Compound, Space group, System, Method, r²SCAN+U emission energy Eem of Mn²⁺ [eV]
Ca2F6Sr, "P-3m1, no. 164", ion: Mn2+, "r²SCAN+U, scaled to measurement", 2.47